Formula; Space group; Functional; Bulk modulus [GPa]
Sc3Ni2PdAl3; P-62m, hexagonal; DFT (r2SCAN); 116